Task: estimate the DFT-PBEsol result for tetragonal IrCoAl2 (P4/mmm, no. 123) (-2% uniaxial strain parallel to [110]).
Answer: near-Fermi-level density of states (DOS, window half-width ≈ 0.2 eV) 0.337 states/eV per atom, mean Fermi velocity ⟨v_F⟩ 3.673 10⁵ m/s, spin polarisation in the vicinity of the Fermi level 15.11 %, maximum local spin moment 0.190 μ_B, strain energy E_s 5.543 meV/atom and stress along the uniaxial loading direction (positive for tension) -6.943 GPa

Q: What does DFT-PBE give for trigonal NbMo2CrN4 (P-3m1, no. 164)?
A: The near-Fermi-level density of states (DOS, window half-width ≈ 0.2 eV) is 0.431 states/eV per atom.

Q: What does SCAN give for monoclinic Ti2IrPtSi4 (Pm, no. 6) (under biaxial strain of -1.5% in the (100) plane)?
A: The near-Fermi-level density of states (DOS, window half-width ≈ 0.2 eV) is 0.398 states/eV per atom, the strain energy E_s is 6.405 meV/atom and the average in-plane stress (tensile positive) is -4.766 GPa.

Q: What does LDA+SOC give for YSi2 (P6/mmm) (on the lattice of YGa2)?
A: The near-Fermi-level density of states (DOS, window half-width ≈ 0.2 eV) is 0.591 states/eV per atom and the mean Fermi velocity ⟨v_F⟩ is 6.878 10⁵ m/s.

Q: What does PW91 give for rhombohedral Hf4ZrCN4 (R3m, no. 160)?
A: The near-Fermi-level density of states (DOS, window half-width ≈ 0.2 eV) is 0.314 states/eV per atom.

Q: What does rev-vdW-DF2 give for TiReTe4 (P-6m2) (at 4 GPa)?
A: The near-Fermi-level density of states (DOS, window half-width ≈ 0.2 eV) is 0.795 states/eV per atom.

Task: estimate the PBE+D3(BJ) result for ZrVS2Se2 (Pm).
Answer: near-Fermi-level density of states (DOS, window half-width ≈ 0.2 eV) 0.482 states/eV per atom, spin polarisation in the vicinity of the Fermi level 74.33 % and maximum local spin moment 1.077 μ_B

Task: estimate the DFT-PBEsol result for monoclinic Zr2Nb2WRe (C2/m, no. 12).
Answer: near-Fermi-level density of states (DOS, window half-width ≈ 0.2 eV) 0.626 states/eV per atom, VRH shear modulus G 70.14 GPa and modulus of elasticity (Hill average) 187.9 GPa